Calculated properties

BaTiSe₂H₂ in Pmm2, no. 25, Bi_Se (6-fold site), 1 in every 8 substituted by DFT (PBE) (remark: doubtful) -> total spin moment per cell 0.169 μB, maximum atom-resolved spin moment 0.037 μB
GeSi2N4 in Pm, B substituting for Si (site 1 of 4), 1 in 8 by DFT (PBE) (remark: doubtful: the moment doesn't fit the electron count, so bands are partly filled on this k-mesh) -> total spin moment per cell 0.750 μB, maximum atom-resolved spin moment 0.169 μB
Rb2CaSnCl6 in R3, Sr substituting for Rb (site 1 of 2), 1 in 6 by DFT (PBE) -> total spin moment per cell 1 μB, maximum atom-resolved spin moment 0.380 μB
6H-SiC in P63mc, Sb substituting for Si (site 2 of 3), 1 in 24 by DFT (PBE) (remark: doubtful) -> total spin moment per cell 0.378 μB, maximum atom-resolved spin moment 0.018 μB
diamond cubic Si in Fd-3m, neutral Si vacancy, 32-atom cell by DFT (PBEsol) (remark: doubtful: the moment doesn't fit the electron count, so bands are partly filled on this k-mesh) -> total spin moment per cell 0.664 μB, maximum atom-resolved spin moment 0.038 μB
WO3 in P4/nmm, P substituting for O (next to 1 W), under -0.8% of biaxial strain in the (001) plane, 1 in 24 by DFT (PBE) (remark: doubtful: the moment doesn't fit the electron count, so bands are partly filled on this k-mesh) -> total spin moment per cell 1.221 μB, maximum atom-resolved spin moment 0.369 μB
barium strontium niobium oxide Ba₃SrNb₂O₉ in P3̄m1, no. 164, W_Nb, 1 in every 4 substituted by DFT (PBE) (remark: doubtful) -> total spin moment per cell 0.499 μB, maximum atom-resolved spin moment 0.131 μB
rutile VO2 in P42/mnm, neutral V vacancy, 24-atom cell by AM05 (remark: doubtful) -> total spin moment per cell 0.613 μB
C in Fmmm, no. 69, O_C, 1 in every 48 substituted by optB88-vdW (remark: doubtful) -> total spin moment per cell 0.202 μB, maximum atom-resolved spin moment 0.022 μB
Mg₆As₂BiSb in Fmm2, no. 42, V_As[0], 30 atoms/cell by DFT (PBE) (remark: doubtful: the moment doesn't fit the electron count, so bands are partly filled on this k-mesh) -> total spin moment per cell 0.778 μB, maximum atom-resolved spin moment 0.030 μB
TiO2(B) in C2/m, N substituting for O (site 3 of 4), 12.5% N by DFT (PBE) -> total spin moment per cell 1 μB, maximum atom-resolved spin moment 0.541 μB
ZnSiN₂ in P3m1, no. 156, V_Si[0], 36 atoms/cell by DFT (PBE) (remark: doubtful: the moment doesn't fit the electron count, so bands are partly filled on this k-mesh) -> total spin moment per cell 2.222 μB, maximum atom-resolved spin moment 0.674 μB
hexagonal BaTiO₃ in P6₃/mmc, no. 194, V_Ti[0] (site 2 of 2), 30 atoms/cell by LDA+U (remark: doubtful) -> total spin moment per cell 4 μB, maximum atom-resolved spin moment 0.361 μB
lead zirconium titanium oxide Pb₂ZrTiO₆ in P4mm, no. 99, V_O[0] (next to 1 Ti), 30 atoms/cell by HSE03 (remark: doubtful) -> total spin moment per cell 0.499 μB, maximum atom-resolved spin moment 0.216 μB
Cs₂Tl₂Cl₃F₃ in R3m, no. 160, Pb_Tl (site 1 of 2), 1 in every 6 substituted by DFT (r2SCAN) (remark: doubtful) -> total spin moment per cell 1 μB
TaNb6P7 in P-6m2, neutral Nb vacancy (site 2 of 3), 42-atom cell by DFT (PBE) (remark: doubtful) -> total spin moment per cell 0.431 μB, maximum atom-resolved spin moment 0.116 μB
Mg₂SiO₄ in P3̄m1, no. 164, N_O (site 2 of 2), 3.12% N-doped by PBE+D3(BJ) -> total spin moment per cell 1 μB, maximum atom-resolved spin moment 0.848 μB
alpha-Si₃N₄ in P31c, no. 159, Ga_Si (site 2 of 2), 1 in every 12 substituted by PBE+D3(BJ) (remark: doubtful) -> total spin moment per cell 0.468 μB, maximum atom-resolved spin moment 0.041 μB
AgScS2 in R3m, Sb substituting for S (6-fold site), 1 in 14 by DFT (PBE) (remark: doubtful: the moment doesn't fit the electron count, so bands are partly filled on this k-mesh) -> total spin moment per cell 0.851 μB, maximum atom-resolved spin moment 0.142 μB
Si₃CGe₂ in P3m1, no. 156, V_Ge[0] (site 1 of 4), 36 atoms/cell by PW91 -> total spin moment per cell 0.013 μB, maximum atom-resolved spin moment 0.001 μB
ordered Zr₀.₅Ti₀.₅O₂ in Pmma, no. 51, Oᵢ[0], 48 atoms/cell by DFT (PBEsol) -> total spin moment per cell 2 μB, maximum atom-resolved spin moment 1.067 μB
Ga4Se3S in P3m1, Si substituting for Ga (site 3 of 4), 25% Si by r2SCAN+D3(BJ) (remark: doubtful) -> total spin moment per cell 0.109 μB, maximum atom-resolved spin moment 0.019 μB
ordered Mg₀.₃₇₅Zn₀.₆₂₅S in Pm, no. 6, V_Zn[0] (site 5 of 5), 32 atoms/cell by DFT (r2SCAN) -> total spin moment per cell 1.999 μB, maximum atom-resolved spin moment 0.338 μB
GeSiO4 in C2, P substituting for O (site 2 of 5), 1 in 24 by revTPSS -> total spin moment per cell 1 μB, maximum atom-resolved spin moment 0.387 μB